With r²SCAN, we obtain for CdAu5Sr (I-4m2, no. 119) a bulk modulus of 98 GPa.
With r²SCAN, we obtain for Co6MgGe6 (P6/mmm, no. 191) a bulk modulus of 176 GPa.
Calculations on In2TeS4 (I4/m, no. 87) with r²SCAN+rVV10 yield a bulk modulus of 27 GPa.
Calculations on Mg3Pd3Au2 (Pbam) with r²SCAN yield a bulk modulus of 120 GPa.